Computed values

Ta3W3N4 (tantalum tungsten nitride) [P4mm] by LAK → density of states within about 0.2 eV of the Fermi level 0.250 states/eV per atom
ZnS (zinc sulfide) [P6_3/mmc] by PBE+D3(BJ) (remark: doubtful: it includes the strain energy of another functional's geometry) → energy relative to the P63mc (form 1) structure 270.0 meV/atom